## Sr3Sc2O6 (I4/mmm, No. 139)
DFT-r2SCAN results
calculated smallest direct gap: 2.990 eV

## LiInTe2 (P-3m1, No. 164), at 2 GPa
DFT-HSE06 results
calculated smallest direct gap: 1.571 eV
experiment: LiInTe2 (tetragonal, I-42d) at ambient pressure: band gap = 1.5 eV (direct)

## MgGeAs2 (I-42d)
DFT-HSE06 results
calculated smallest direct gap: 1.541 eV

## Li2Nb2Se3S (P3m1, No. 156)
DFT (LDA) results
calculated smallest direct gap: 1.254 eV

## ScSbO3 (R3m)
vdW-DF-C09 results
calculated smallest direct gap: 3.154 eV

## SrZn4S5 (C2/m, No. 12)
BLYP results
calculated smallest direct gap: 1.182 eV

## KAsF6 (R-3, No. 148), +3% uniaxial strain along [0001]
DD-PBE0 results
calculated smallest direct gap: 12.44 eV

## PdSe2Br6 (P-1), at 4 GPa
rVV10 results
calculated smallest direct gap: 0.854 eV